First-principles data

Formula & Space group & Functional & Result \\
\hline
Na2Zn(CO3)2 & R-3 & r²SCAN & net magnetization 0.0 μ_B/atom \\
MgZrF6 & Fm-3m & PBEsol, of the electrons alone & optical refractive index 1.427; birefringence 0.000 \\
AgZn$_{3}$ & P6$_{3}$/mmc & phonons alone in PBEsol, at 300 K & electronic mean free path ℓ at T = 300 K 18.7 nm \\
AlF$_{6}$K$_{3}$ & Fm-3m & r²SCAN & net magnetization 0.0 μ_B/atom \\